DFT results

With r²SCAN, we obtain for CoB (Cmcm) a density of states within about 0.2 eV of the Fermi energy of 0.318 states/eV per atom and a ⟨vF⟩ of 3.367 10⁵ m/s.
With GGA-PBE, we obtain for Sr2MgWO6 (I4/m) (-0.8% uniaxial strain along [001]) a volume per atom of 12.8 Å3/atom.
With r²SCAN, we obtain for Ta2Nb2AsP3 (C2) (-1% uniaxial deformation along [100]) an a-axis length of 4.706 angstrom, a lattice constant b of 11.55 angstrom, a c-axis lattice parameter of 4.754 angstrom, a ρ of 9.196 g/cc, a mean nearest-neighbor separation of 2.530 angstrom and a smallest first-neighbour distance of phosphorus of 2.517 angstrom.
In the lab, CoSi2 (Fm-3m) shows a melting point of 1330 °C. Calculations on fluorite-type CoSi2 (Fm-3m) with r²SCAN yield a density of states within about 0.2 eV of the Fermi energy of 0.321 states/eV per atom, a ⟨vF⟩ of 7.872 10⁵ m/s and a melting temperature of 1895 K.
With SevenNet-l3i5 (machine-learned potential), we obtain for HfSn3O8 (Pmmm) a volume per atom of 11.2 Å3/atom.
Calculations on Ge5Si (I-4m2) with GGA-PBE yield an a-axis length of 4.039 angstrom, a c-axis lattice parameter of 17.14 angstrom, a ρ of 4.647 g/cc and a mean nearest-neighbor separation of 2.466 angstrom.
With GGA-PBEsol, we obtain for BaPI (Cc) (+2.4% biaxial strain in the (100) plane) an a-axis length of 9.947 angstrom, a lattice constant b of 5.051 angstrom, a c-axis lattice parameter of 9.640 angstrom, a ρ of 4.608 g/cc, a mean nearest-neighbor separation of 2.852 angstrom and a smallest first-neighbour distance of barium of 3.320 angstrom.
With GGA-PBE, we obtain for Ba3In2O6 (I4/mmm) (-2.4% uniaxial deformation along [001]) an E_strained − E_unstrained of 3.917 meV/atom and a uniaxial tensile stress (negative in compression) of -2.894 GPa.